Q: What does r2SCAN + Boltzmann transport with a constant relaxation time give for orthorhombic intermetallic Lu3Ru in Pnma (after r2SCAN structural relaxation, unit cell with c < a < b) (remark: this method missed its lab check on Hall coefficients for a constant mean free path)?
A: The low-field ordinary Hall constant at 295 K for a field applied along the a direction (positive if hole-like) is -3.95 ×10⁻¹⁰ m³/C, the ordinary low-field Hall coefficient RH for B ∥ b at 295 K (negative for electrons) is -12.8 ×10⁻¹⁰ m³/C, the low-field ordinary Hall coefficient RH at 295 K for B ∥ c is -2.42 ×10⁻¹⁰ m³/C and the ordinary ⟨RH⟩ (295 K, B → 0, orientation average) is -6.37 ×10⁻¹⁰ m³/C.

Q: What does r2SCAN + spin-orbit coupling + Boltzmann transport with a constant relaxation time give for hexagonal ruthenium boride Ru2B3 in P6_3/mmc (structure optimized with r2SCAN) (remark: the same calculation in r2SCAN missed its lab check on Hall coefficients for a constant mean free path; a component's sign depends on the scattering that is assumed)?
A: The low-field ordinary Hall constant at 295 K for a field applied along the a direction (positive if hole-like) is 3.50 ×10⁻¹⁰ m³/C, the low-field ordinary Hall coefficient RH at 295 K for B ∥ c is 0.646 ×10⁻¹⁰ m³/C and the ordinary ⟨RH⟩ (295 K, B → 0, orientation average) is 2.55 ×10⁻¹⁰ m³/C.

Task: estimate the PBEsol + Boltzmann transport with a constant relaxation time result for monoclinic intermetallic Pt13In9 in C2/m (r²SCAN geometry, b < c < a setting) (remark: the same calculation in r2SCAN missed its lab check on Hall coefficients for a constant mean free path; the mean Hall coefficient's sign depends on the scattering that is assumed).
Answer: ordinary ⟨RH⟩ (295 K, B → 0, orientation average) 0.691 ×10⁻¹⁰ m³/C

Task: estimate the r2SCAN + spin-orbit coupling + Boltzmann transport with a constant mean free path result for Hf3Ni2Si3 in Cmcm (r2SCAN structure, axes a < b < c) (remark: the same calculation in r2SCAN missed its lab check).
Answer: low-field ordinary Hall constant at 295 K for a field applied along the a direction (positive if hole-like) -0.985 ×10⁻¹⁰ m³/C, ordinary low-field Hall coefficient RH for B ∥ b at 295 K (negative for electrons) 1.40 ×10⁻¹⁰ m³/C, low-field ordinary Hall coefficient RH at 295 K for B ∥ c 6.28 ×10⁻¹⁰ m³/C and ordinary ⟨RH⟩ (295 K, B → 0, orientation average) 2.23 ×10⁻¹⁰ m³/C

Task: estimate the PBEsol + Boltzmann transport with a constant relaxation time result for tetragonal TiGeSb in P4/nmm (structure optimized with r2SCAN) (remark: the same calculation in r2SCAN missed its lab check on Hall coefficients for a constant mean free path; a component's sign depends on the scattering that is assumed; so anisotropic that a polycrystal's value can lie far from the mean).
Answer: low-field ordinary Hall constant at 295 K for a field applied along the a direction (positive if hole-like) -1.08 ×10⁻¹⁰ m³/C, low-field ordinary Hall coefficient RH at 295 K for B ∥ c 2.36 ×10⁻¹⁰ m³/C and ordinary ⟨RH⟩ (295 K, B → 0, orientation average) 0.068 ×10⁻¹⁰ m³/C

Q: What does r2SCAN + Boltzmann transport with a constant relaxation time give for orthorhombic calcium platinum silicide CaPtSi in Pnma (r2SCAN-optimized geometry with lattice parameters b < a < c) (remark: this method missed its lab check on Hall coefficients for a constant mean free path; a component's sign depends on the scattering that is assumed)?
A: The low-field ordinary Hall constant at 295 K for a field applied along the a direction (positive if hole-like) is 3.57 ×10⁻¹⁰ m³/C, the ordinary low-field Hall coefficient RH for B ∥ b at 295 K (negative for electrons) is -2.26 ×10⁻¹⁰ m³/C, the low-field ordinary Hall coefficient RH at 295 K for B ∥ c is 1.25 ×10⁻¹⁰ m³/C and the ordinary ⟨RH⟩ (295 K, B → 0, orientation average) is 0.850 ×10⁻¹⁰ m³/C.

Q: What does LAK + Boltzmann transport with a constant mean free path give for tetragonal thallium copper selenide TlCu2Se2 in I4/mmm (structure optimized with r2SCAN) (remark: the same calculation in r2SCAN missed its lab check; so anisotropic that a polycrystal's value can lie far from the mean)?
A: The low-field ordinary Hall constant at 295 K for a field applied along the a direction (positive if hole-like) is 1.82 ×10⁻¹⁰ m³/C, the low-field ordinary Hall coefficient RH at 295 K for B ∥ c is 4.10 ×10⁻¹⁰ m³/C and the ordinary ⟨RH⟩ (295 K, B → 0, orientation average) is 2.58 ×10⁻¹⁰ m³/C.

Task: estimate the HSE06 + Boltzmann transport with a constant mean free path result for tetragonal strontium copper germanide SrCu2Ge2 in I4/mmm (structure optimized with r2SCAN) (remark: the same calculation in r2SCAN missed its lab check).
Answer: low-field ordinary Hall constant at 295 K for a field applied along the a direction (positive if hole-like) 0.978 ×10⁻¹⁰ m³/C, low-field ordinary Hall coefficient RH at 295 K for B ∥ c -0.483 ×10⁻¹⁰ m³/C and ordinary ⟨RH⟩ (295 K, B → 0, orientation average) 0.491 ×10⁻¹⁰ m³/C

Q: What does LAK + Boltzmann transport with a constant mean free path give for orthorhombic yttrium rhenium boride Y3ReB7 in Cmcm (r2SCAN-relaxed structure, a < c < b) (remark: the same calculation in r2SCAN missed its lab check; the mean Hall coefficient's sign depends on the scattering that is assumed)?
A: The low-field ordinary Hall constant at 295 K for a field applied along the a direction (positive if hole-like) is -4.98 ×10⁻¹⁰ m³/C, the ordinary low-field Hall coefficient RH for B ∥ b at 295 K (negative for electrons) is 6.35 ×10⁻¹⁰ m³/C, the low-field ordinary Hall coefficient RH at 295 K for B ∥ c is 7.99 ×10⁻¹⁰ m³/C and the ordinary ⟨RH⟩ (295 K, B → 0, orientation average) is 3.12 ×10⁻¹⁰ m³/C.

Q: What does r2SCAN + Boltzmann transport with a constant mean free path give for tetragonal barium magnesium silicide BaMg2Si2 in I4/mmm (structure optimized with r2SCAN) (remark: this method missed its lab check; the bands' parts of the mean Hall coefficient nearly cancel, so unequal scattering could change even its sign)?
A: The low-field ordinary Hall constant at 295 K for a field applied along the a direction (positive if hole-like) is 21.9 ×10⁻¹⁰ m³/C, the low-field ordinary Hall coefficient RH at 295 K for B ∥ c is -17.4 ×10⁻¹⁰ m³/C and the ordinary ⟨RH⟩ (295 K, B → 0, orientation average) is 8.79 ×10⁻¹⁰ m³/C.

Q: What does r2SCAN + spin-orbit coupling + Boltzmann transport with a constant mean free path give for Pd2Zn in Pnma (r2SCAN structure, axes b < a < c) (remark: the same calculation in r2SCAN missed its lab check)?
A: The low-field ordinary Hall constant at 295 K for a field applied along the a direction (positive if hole-like) is -4.76 ×10⁻¹⁰ m³/C, the ordinary low-field Hall coefficient RH for B ∥ b at 295 K (negative for electrons) is -1.97 ×10⁻¹⁰ m³/C, the low-field ordinary Hall coefficient RH at 295 K for B ∥ c is 1.12 ×10⁻¹⁰ m³/C and the ordinary ⟨RH⟩ (295 K, B → 0, orientation average) is -1.87 ×10⁻¹⁰ m³/C.

Task: estimate the r2SCAN + spin-orbit coupling + Boltzmann transport with a constant relaxation time result for orthorhombic yttrium iridium germanide Y2Ir3Ge5 in Ibam (after r2SCAN structural relaxation, unit cell with c < a < b) (remark: the same calculation in r2SCAN missed its lab check on Hall coefficients for a constant mean free path).
Answer: low-field ordinary Hall constant at 295 K for a field applied along the a direction (positive if hole-like) 5.44 ×10⁻¹⁰ m³/C, ordinary low-field Hall coefficient RH for B ∥ b at 295 K (negative for electrons) 0.114 ×10⁻¹⁰ m³/C, low-field ordinary Hall coefficient RH at 295 K for B ∥ c 19.0 ×10⁻¹⁰ m³/C and ordinary ⟨RH⟩ (295 K, B → 0, orientation average) 8.18 ×10⁻¹⁰ m³/C